PuHgBa2S5 (Cc) was studied in r²SCAN+rVV10, where its E_coh per atom equals 4.50 eV/atom and its mass density equals 6.13 g/cm^3. BiOBr monolayer/In(001) was studied in r²SCAN+rVV10 with HSE06 band edges (remark: this method failed a lab check: a barrier's change between two contacts, against spectra), where its electron Schottky barrier equals -0.456 eV. Within r2SCAN, PbYb (P4/mmm) is found to have a Drude plasma frequency in the a direction of 5.7 eV and a plasma energy along the c axis of 3.1 eV. Within HSE06 + SOC, Ca6Si2NF (Fm-3m) is found to have a thermopower S (undoped, T = 300 K) of -26 μV/K. Within r2SCAN, SnFeLa3 (P4mm) is found to have a G of 26.7 GPa and an A^U of 0.36. Within r²SCAN + SOC, CoMg4Y (Pmma) is found to have a magnetocrystalline anisotropy energy per unit volume of 0.069 MJ/m³ and a magnetocrystalline anisotropy energy of 0.056 meV per magnetic atom. Within r²SCAN with HSE06 band edges, palladium replacing tantalum (Pd_Ta) in B-Ta2O5 (C2/c) is found to have a zero-phonon line (ZPL) for hole capture at q = -2 of 2.76 eV, an E_rel (h⁺ capture at q = -2) of 0.94 eV, a mean phonon energy ħω for hole capture at q = -2 of 73 meV, a Huang–Rhys factor S (lower bound, hole capture, q = -2) of 12.8, a classical nonradiative hole-trapping barrier (defect charge -2 before capture) of 0.89 eV and a luminescence band maximum for radiative capture of a hole by the defect with charge -2 of 1.82 eV. Within r2SCAN, PtNb4Ta5 (P4/mmm) is found to have an electric field gradient Vzz at Pt of -25.3 ×10²¹ V/m² and an asymmetry parameter η of the Pt EFG tensor of 0.00. Within r2SCAN, CaHgTi2O6 (C2/c) is found to have a magnitude of the Hg quadrupole coupling constant of 459 MHz and a highest NQR transition frequency for Hg of 230 MHz. Ni3Mn3As2P (P-62m) was studied in r²SCAN + SOC, where its m_orb(Mn) for M ∥ c equals 0.009 μB, its m_orb(Ni) for M ∥ c equals 0.017 μB and its m_orb(Mn) for M ∥ a equals 0.011 μB. AuNiCa3 (C2/m) was studied in r2SCAN, where its electric field gradient Vzz at Au equals -13.7 ×10²¹ V/m² and its asymmetry parameter η of the Au EFG tensor equals 0.45. Within HSE06, N on O's site next to a vacancy of O in rhombohedral LaAlO3 (R-3c) (remark: N_O–v_O(+6) may not be converged; shallow levels aren't counted) is found to have a highest charge state in which the defect is stable of 6 e. Within r²SCAN with HSE06 band edges, nitrogen replacing oxygen (N_O) in NaPrSe2O8 (P-1) (Wyckoff 2i, x = 0.27, y = 0.8, z = 0.98, at equilibrium with the decomposition phases) (remark: further charges may be stable) is found to have a defect formation energy ΔHD,q (q = +2, EF = EV) of 0.11 eV. Within r2SCAN, WFe2Ir (I-4m2) is found to have an electric field gradient Vzz at Ir of -5.49 ×10²¹ V/m², an asymmetry parameter η of the Ir EFG tensor of 0.00, a magnitude of the Ir quadrupole coupling constant of 108 MHz and a highest NQR transition frequency for Ir of 54.1 MHz. The 197Au Mössbauer resonance in AlGaAu (P4_2/mmc) was studied in r2SCAN, where its electric quadrupole splitting at the gold nucleus equals -0.44 mm/s, its electric field gradient Vzz at Au equals -3.76 ×10²¹ V/m² and its asymmetry parameter η of the Au EFG tensor equals 0.77. Al3Ba7N2 (P2/m) was studied in r2SCAN, where its average QTAIM charge of Ba equals 1.13 e, its average QTAIM charge of Al equals -1.41 e and its average QTAIM charge of N equals -1.85 e.